Computed values

At the r2SCAN level, BaPF (Cmcm) shows a volume of 22 Å³/atom.